Calculated properties

Formula	Symmetry	Theory	K$_{0}$ [GPa]
RbZr6O12	R-3	DFT-r2SCAN	117
CsLiB2C14	Pmmm	DFT-r2SCAN	114
Fe2Co4NiAl3	R-3m	DFT-r2SCAN	194
Au$_{2}$Mo$_{3}$N$_{2}$	P-3m1, No. 164	DFT-r2SCAN	252
Ga$_{2}$C$_{3}$N$_{6}$	R-3c, No. 167	DFT-r2SCAN	103
TaWTcC2N	Amm2	DFT-PBEsol	388
Be$_{5}$Pd$_{2}$Rh$_{4}$	Cmmm, No. 65	DFT-r2SCAN	198
Rh$_{6}$Pd$_{30}$Te$_{23}$	P1, No. 1	DFT-r2SCAN	87
Mo$_{2}$PS$_{2}$	P6$_{3}$/mmc, No. 194	DFT-r2SCAN	53
FeCr$_{7}$Ti$_{2}$As$_{6}$S$_{2}$	P-1, No. 2	DFT-PBEsol	146
TiGa$_{5}$ZnN$_{7}$	P1, No. 1	DFT-r2SCAN	189
KLiCu2Si4O12	C2/m	r²SCAN+U	69